DFT-PBEsol predicts that Co2MnWP2 [Pmn2_1, #31] has a net magnetic moment of 0.56 μB/atom.
HSE06@PBE gives a t-HfO2(1 0 0) slab (3.5 Å film) an ionization energy of 7.21 eV.
DFT-PBEsol predicts that GeSi3 [P2/m] has a lattice constant a of 6.397 Å, a lattice constant b of 3.872 Å and a lattice constant c of 6.697 Å.
DFT-r2SCAN predicts that a Ti4CN(1 0 0) slab [I-4m2, #119] (4.2 Å film) (remark: doubtful: it includes the strain energy of another functional's geometry) has a surface energy of 1.96 J/m2.
DFT-PBEsol predicts that PtBi2 [I4/mmm, #139] has a computed band gap of 0.00 eV. In the lab, PtBi2 (β, Pa-3) shows a band gap of 0 eV (a metal, no gap).
HSE06@PBE predicts that low quartz (SiO2) has a computed band gap of 7.69 eV. In experiments on it, the band gap is 9.0 eV (quartz, approximate).
SevenNet-l3i5 (machine-learned potential) predicts that the (001) surface of ZrO2 [Pnma] (19.4 Å film) has a surface energy of 0.70 J/m2. As measured, ZrO2 (monoclinic, P21/c) has a mean surface energy of 2.9 J/m² (surface enthalpy, hydrated surface, averaged over facets, calorimetry on nanoparticles).
DFT-PBEsol predicts that a PdSeS(0 0 1) slab [P2_1/c, #14] (5.6 Å film) has a surface energy of 0.66 J/m2.
DFT-PBE predicts that SiGe2P4 [P2_1/m, #11] has a mean distance from Si to its 4 nearest neighbours of 2.284 Å and a mean distance from Ge to its 4 nearest neighbours of 2.377 Å.
DFT-PBE gives the (11-20) surface of CdZn3S2Se2 [P3m1] (4.0 Å film) a mean distance to the nearest neighbour of 2.345 Å, a distance between the film's outermost nuclei of 2.849 Å and a shortest distance between two atoms of 2.262 Å.
DFT-HSE06 predicts that a SnGeO4(0 0 1) slab [P2/c, #13] (10.1 Å film) has a computed band gap of 2.23 eV.
DFT-PBE gives Cs4IrPtF12 [P-3m1, #164] a lattice constant a of 6.348 Å and a lattice constant c of 10.51 Å.